quartz (silica) (P3221, #154), P-N pair (P_Si–N_O), charge -1, spin 1/2, about C1 symmetry, nucleus: O with 1 Si at 1.60 Å and 1 P at 1.71 Å, 1.71 Å from the atom with the most spin | r2SCAN on HSE06 geometries (remark: this charge is never the stable one) | ¹⁷O C_Q -5.39 MHz | N↑ − N↓ in the atom's Voronoi cell 0.176 electrons
monoclinic hafnium oxide (P21/c, #14), C-C pair (C_O–C_O), charge +1, spin 1/2, on the O site with 3 Hf at a mean 2.08 Å and the O site with 3 Hf at a mean 2.08 Å, about C1 symmetry, nucleus: O with 4 Hf at 2.15 to 2.26 Å, 2.98 Å from the atom with the most spin | r2SCAN on HSE06 geometries | ¹⁷O C_Q 0.45 MHz | N↑ − N↓ in the atom's Voronoi cell 0.023 electrons